SrAu2O4 in I41/a by r2SCAN+U → crystal density 9.22 g/cm³, energy relative to competing phases -220 meV/atom
NbS2BrCl in P-1, no. 2 by a photodiode's simulation (drift-diffusion, with HSE06's gap and AMSET on r2SCAN's bands) → photodiode cut-off frequency 0.86 GHz, bandwidth-efficiency product 0.86 GHz, J_sat 34.0 A/cm², quantum efficiency under 355 nm illumination 100 %
Ni3ZnB2(2 0 1) surface in C2/m, no. 12, without spin polarization by DFT-r2SCAN → work function 4.90 eV
Ho3OsO7 in C2221 by DFT-HSE06 (remark: without scattering by spins) → lattice thermal conductivity along the a axis at 300 K from the Boltzmann transport equation with HSE06 2.04 W/m-K, b-axis lattice thermal conductivity at 300 K (HSE06, phonon BTE) 1.99 W/m-K, HSE06 κph(300 K) along the crystallographic c axis from the Peierls–Boltzmann equation 3.09 W/m-K, orientation-averaged phonon thermal conductivity at 300 K excluding phonon-isotope scattering (BTE with the HSE06 hybrid functional) 2.38 W/m-K, phonon thermal conductivity in the direction of highest conductivity at 300 K from HSE06 Boltzmann transport calculations 3.09 W/m-K
Cd4TeS3 in R3m by r2SCAN+rVV10 → total magnetic moment per atom 0.00 μB per atom
Ca2AlTiO5 in Ima2, no. 46 by DFT-r2SCAN → minimum plasma frequency over polarization directions 0.28 eV, middle principal plasma frequency normalised by the highest 1, total solar absorptance of a smooth, flat surface 79 %, visible light transmittance of a film 10 nm thick 96 %, −ε1/ε2 at 633 nm 0.00, reflectivity at 633 nm 5 %
YCo2B2C in I4/mmm, no. 139 by DFT-r2SCAN → total magnetic moment per atom 0.00 μB per atom
ScFeCo2 in R-3m, (01-18) surface by DFT-r2SCAN → surface energy σ 2.24 J/m^2
Lu(SeO3)F in P-1, no. 2 by Meep, on r2SCAN with the gap of HSE06 → ER of the wire-grid polarizer (WGP) at 193 nm 9.7 dB, WGP transmission T (λ = 193 nm) 56 %
MgHf4N5 in I4/m, no. 87 by DFT-r2SCAN → Fermi velocity (RMS average) 9.68 10⁵ m/s, unscreened plasma frequency along a 5.27 eV, Drude plasma frequency for E ∥ b 5.27 eV, c-axis plasma frequency 7.76 eV
Ho3P2S in Immm, no. 71 by DFT-r2SCAN → bulk modulus B 98 GPa
TbAuBi2 in P4/nmm, no. 129 by DFT-r2SCAN → shear modulus G 21 GPa, Young's modulus of elasticity 57 GPa
MgBe2 in P6/mmm, no. 191 by DFT-r2SCAN → bulk modulus B 75 GPa
YAlSe3 in Pm, no. 6 by DFT-r2SCAN → max. principal κL (300 K, BTE, r2SCAN) 2.87 W/m-K
Zn3SeS2(0 1 0) surface in Cc, no. 9 by r2SCAN+rVV10 → surface energy σ 0.61 J/m^2
LiGaO2 (lithium gallate) in Pna2_1, no. 33 by AMSET without the carriers' screening of phonons (r2SCAN's bands fitted to HSE06's, with spin-orbit coupling) → POP share of the total electron scattering rate at 600 K (pure crystal) 89 %, thermoelectric power factor (PF) anisotropy ratio, best/worst axis, with electron doping optimised for the best axis (AMSET, T = 600 K) 1.1, AMSET-calculated best-axis power factor (PF) at 600 K, maximized over electron concentration 1.9 μW/(cm K²), electron conductivity σn at 600 K (10¹⁹ electrons/cm³, AMSET) 25 S/cm, μn from AMSET at 600 K and 10¹⁹ electrons/cm³ 16 cm2/V·s